First-principles data

crystal  space group  system  theory  remark  result
free-standing (001)-oriented anatase TiO2 film (I41/amd, 8 cation layers thick)  -  clean surface  PBEsol on r²SCAN+rVV10 geometries  not checked against measurements  surface energy per unit area (mean of both faces) 1.10 J m-2; absolute difference in E_vac between the top and bottom surfaces 0.00 eV
slab model of the monoclinic HfO2 (111) surface (P21/c, free-standing, 5 cation layers)  -  after adsorption of 4 HF per 49 Å² on each of the two surfaces  PBEsol on r²SCAN+rVV10 geometries  not checked against measurements  surface energy per unit area (mean of both faces, relative to the crystal and free HF at 0 K) -0.83 J m-2; ΔE vs. bulk m-phase (P21/c) and free HF at 0 K -252.1 meV per cation; mean HF uptake energy per molecule, relative to the adsorbate-free film (negative if downhill) -1.693 eV
free-standing (112) slab of tetragonal (P42/nmc) ZrO2 with 8 cation layers  -  1 adsorbed H2O per face per 37 Å² surface unit cell, indices based on a 3.6 × 3.6 × 5.2 Å unit cell  r²SCAN+rVV10  this method missed its lab check; it may have no barrier to the lower form; only metastable  surface energy per unit area (mean of both faces, relative to the crystal and free H2O at 0 K) 0.91 J m-2; mean H2O uptake energy per molecule, relative to the adsorbate-free film (negative if downhill) -2.386 eV
slab model of the monoclinic Hf0.5Zr0.5O2 (010) surface (P21/c, free-standing, 6 cation layers)  -  Hf and Zr ordered in alternating planes, 1 × (O → 2 Cl) per face per 27 Å² surface cell  HSE06 on r²SCAN+rVV10 geometries  not checked against measurements  surface energy per unit area (mean of both faces, relative to the crystal and free HCl and H2O at 0 K) 1.07 J m-2; formation energy relative to bulk monoclinic P21/c and gas-phase HCl and H2O at 0 K 295.7 meV per cation; substitution energy per O replaced with 2 Cl, relative to the clean slab, with HCl as reactant and H2O as by-product (negative if exothermic) -0.472 eV; absolute difference in E_vac between the top and bottom surfaces 0.47 eV; IP − IP_bare (each from the bulk valence band edge and averaged over both faces) 0.16 eV
a free-standing (10-10) film of 6 cation layers cut from wurtzite (P63mc) ZnO  -  2×1 cell, with 1 H2O taken up on each face per 34 Å² cell  r²SCAN on r²SCAN+rVV10 geometries  the same calculation in r2SCAN+rVV10 missed its lab check  surface energy per unit area (mean of both faces, relative to the crystal and free H2O at 0 K) 0.52 J m-2; mean H2O uptake energy per molecule, relative to the adsorbate-free film (negative if downhill) -1.263 eV
Ni2Si  Pnma  (001) surface, outer planes as cut: Ni/Ni/Si/Ni at depths of 0.0/0.7/1.3/1.7 Å, axes: 5.0 × 3.7 × 7.0 Å  optB88-vdW//rev-vdW-DF2  not checked against measurements  surface energy per unit area (at mid-range chemical potentials) 2.36 J m-2